First-principles data

TaN (space group P-6m2), iridium interstitial (Ir<sub>i</sub>) by optB86b-vdW on r2SCAN geometries (remark: not checked against measurements; it pushes an atom of N off its site) -> dissolution energy of Ir, referenced to bulk Ir 12.18 eV
hafnon (HfSiO<sub>4</sub>), titanium-silicon pair (Ti<sub>Hf</sub>–Si<sub>Hf</sub>), charge -1, spin 1/2, about Cs symmetry, nucleus: Hf with 8 O at 2.13 to 2.33 Å, 3.47 Å from the atom with the most spin by PBEsol on HSE06 geometries -> ∫(ρ↑ − ρ↓) dV over the atom's Voronoi cell 0.005 electrons
gas-phase dissociation Nb(O)HEt2 → Nb(O)Et2 + H by B2GP-PLYP-D3(BJ)//ωB97X-D3(BJ) (remark: not checked against measurements) -> ΔE<sub>diss</sub>(0 K) 3.02 eV
bixbyite In<sub>2</sub>O<sub>3</sub>, nitrogen-magnesium pair (N<sub>O</sub>–Mg<sub>In</sub>), charge +1, spin 1/2, on the In site with 6 O at a mean 2.19 Å, about C1 symmetry, nucleus: Mg with 5 O at 2.02 to 2.12 Å and 1 N at 2.34 Å, part of the defect, 2.34 Å from the atom with the most spin by HSE06 (remark: the isotropic part lacks core polarization) -> principal value of A(²⁵Mg) with the lowest magnitude 4.23 MHz, ²⁵Mg HFC principal component A<sub>ii</sub> (middle in magnitude) 4.99 MHz, ²⁵Mg principal hyperfine coupling constant of largest magnitude 5.31 MHz
reaction Al(CH<sub>3</sub>)<sub>2</sub>Cl* → Al(CH<sub>3</sub>)Cl* + CH<sub>3</sub>* on Al/Co-terminated CoAl(110) precovered with 3.3 CH<sub>2</sub>CHCH<sub>2</sub> per nm², 0.91 nm² cell by harmonic transition-state theory on r2SCAN+rVV10//rev-vdW-DF2 (remark: the same calculation in rev-vdW-DF2 missed its lab check on clean surfaces' barriers; the barrier may be too high, as the path starts above the reactants' lowest state; the saddle has no imaginary mode on a rigid slab; the slab's lower magnetic state isn't used; may be too fast, as any rise to the separated fragments isn't counted) -> log10 of the forward rate coefficient in s⁻¹ at 200 °C 5.2, log10 of the forward rate coefficient in s⁻¹ at 300 °C 6.4, log10 of the forward rate coefficient in s⁻¹ at 400 °C 7.2, base-10 logarithm of the reaction probability per incident gas molecule at 300 °C, if not blocked by the layer 0.0
a-SiO<sub>2</sub> (1.4 free OH nm⁻²), etch step (*O)SiF3 + HF(g) + NH3(g) → *OH + NH3(g) + SiF4(g) (HF breaking the last Si-O back bond, with NH3 as the proton's relay; once the site has reacted with 2 HF), at the Si that starts bonded to F at 1.56, F at 1.57, F at 1.58 and O at 1.59 Å, whose 1.59 Å bond breaks, 1.45 nm² cell by r2SCAN+rVV10 (remark: one patch of a glass that a learned potential made; one site of one small amorphous model; the saddle covers only a later part of the step; the surface is metastable, as it has a lower form) -> zero-point correction to the activation barrier (from the start of the path) -0.09 eV, ΔE<sub>ZPE</sub> of the transition state vs. separated reactants 0.17 eV
a-In–Ga–Zn–O with cation ratio In:Ga:Zn = 3:1:1, O atom (bonded to 3 In and 1 Zn; 3.62 Å from the defect) at interstitial H (charge +1; as a hydroxyl; nearest metals Zn at 2.4 Å, In at 2.6 Å, In at 2.7 Å, In at 2.8 Å and In at 3.4 Å) by r2SCAN (remark: not checked against measurements; a learned potential made the glass; without the cell's charged background, about 0.2 eV higher per unit of positive charge; with the core hole its sign may differ) -> O 1s binding energy shift in the initial-state approximation, relative to the O mean in the pristine film 0.31 eV, initial-state O 1s core-level binding energy shift relative to the same atom in the defect-free structure 0.06 eV
zinc-blende AlAs, oxygen-oxygen pair (O<sub>As</sub>–O<sub>As</sub>), charge +2, C2v symmetry, local vibrational mode: the 9th highest of 10 found about its light atoms, in a phonon gap by r2SCAN (remark: further local modes may be missing) -> proportion of the vibrational mode's kinetic energy carried by an Al neighbour 1.94 Å away from the O of the defect (3rd greatest share of 4 such neighbours) 0.03, weight in the mode's kinetic energy distribution (KED) of a single Al at 1.94 Å from the defect O, 4th highest of 4 such atoms 0.03
V_S–NH complex near the a-HfO<sub>2</sub>/monolayer WS<sub>2</sub> interface, 1.5 Å into the monolayer WS2 from interface 1 by HISS (remark: one site in one model; shallow levels aren't counted; the passivant doesn't stay bonded at the defect; includes a wider rearrangement of the stack) -> energetically favoured charge state with the Fermi level at the valence-band maximum of single-layer WS<sub>2</sub> 1 e, equilibrium charge state (E<sub>F</sub> at the 1L-WS<sub>2</sub> CBM) 0.00 e
ZB AlN containing 8.33% zinc and 8.33% tin (cation basis), stress-free, one quasi-random Al40Zn4Sn4N48 cell by r2SCAN+rVV10 -> Al effective coordination number 4.0, average bond length of Al 1.894 angstrom, Sn effective coordination number 4.0, average bond length of Sn 2.044 angstrom, Zn effective coordination number 4.0, average bond length of Zn 2.027 angstrom
V_O at the 180° (010) DW in polar o-phase Hf<sub>0.5</sub>Zr<sub>0.5</sub>O<sub>2</sub> (Pca2_1), with the tetragonal pattern kept and the polar layers in register, cations ordered in planes that alternate along c, at -2% biaxial strain across the polar axis, charge 0, defect at (0.25, 0.75, 0.25) of the non-polar parent's cell, 3-fold O site, one defect per 53 Å² of wall by r2SCAN on r2SCAN+rVV10 geometries (remark: not checked against measurements) -> binding energy between defect and domain wall, E<sub>b</sub> > 0 for attraction 0.149 eV, abs(E<sub>domain</sub> 1 − E<sub>domain</sub> 2) of the defect 0.036 eV
non-crystalline InGaZnO<sub>4</sub> formed by cooling at 3 kelvin per picosecond, nearest metal to an H on metal at an O vacancy holding one H (charge +1) by LAK on r2SCAN geometries (remark: such values missed their lab check; a learned potential made the glass; some sites include a lasting rearrangement of the glass) -> mean absolute ⁶⁷Zn quadrupolar coupling constant C_Q over 9 sites where that atom is Zn 22.7 MHz, minimum absolute nuclear quadrupole coupling constant C_Q of zinc-67 among 9 sites where that atom is zinc 9.7 MHz, ⁶⁷Zn NMR quadrupolar coupling magnitude abs(C_Q), highest of 9 Zn sites 30.2 MHz, 1σ variation over 9 Zn sites in the unsigned ⁶⁷Zn NMR quadrupolar coupling C_Q 6.3 MHz, absolute ⁷¹Ga C_Q (mean of 10 sites where that metal is Ga) 16.2 MHz, min abs(C_Q) of ⁷¹Ga for 10 sites with Ga as that atom 10.0 MHz
adsorbed atomic Mo on the Si-terminated surface of (001)-oriented C11b MoSi<sub>2</sub>, ideal cut, lowest-energy termination by PBEsol (remark: the same calculation in r2SCAN missed its lab check on pure metals' adatoms; its lowest form is Mo on Si's site plus Si adatom; this ideal face wouldn't be stable in equilibrium; may not be converged with the cell's size) -> sum of formation and migration energies for diffusion, stoichiometric composition at 300 °C 3.29 eV
Ge-doped ZnO (P63mc, 2.78% of Zn sites substituted, 1.2×10²¹ cm⁻³), periodic array of neutral dopants, at the undoped r2SCAN lattice, site symmetry 3m, no spin-orbit coupling by HSE06 on r2SCAN geometries (remark: not checked against measurements; another form is close in energy, and other methods may prefer it) -> E<sub>F</sub> − E<sub>C</sub> (rigid-band approximation, undoped host at the same electron concentration) 1.663 eV, rigid-band DOS at E<sub>F</sub> of the host at the same n-type carrier concentration 2.9e+21 per eV per cm³
wurtzite AlN (space group P63mc), Ge on Al's site next to a vacancy of N, charge -1, spin 1/2, about Cs symmetry, nucleus: N with 3 Al at 1.87 to 1.90 Å and 1 Ge at 2.01 Å, 4.37 Å from the atom with the most spin, mean of 2 alike by r2SCAN on HSE06 geometries (remark: this charge is never the stable one; in a test radical the isotropic part was over 25% off the all-electron value) -> isotropic part of the nitrogen-14 hyperfine tensor 12.5 MHz, dipolar hyperfine coupling T of ¹⁴N (A∥ = A<sub>iso</sub> + 2T) 1.30 MHz
NiSi<sub>2</sub> (space group Fm-3m), dissolved Nb, rich limits set by the pure elements or spontaneous vacancies, ignoring other compounds by PBEsol on r2SCAN geometries (remark: not checked against measurements; this route is in doubt) -> Q<sub>int</sub> (equilibrium, Ni-rich, from the most stable site) 5.30 eV, Q<sub>int</sub> (equilibrium, Si-rich, from the most stable site) 5.30 eV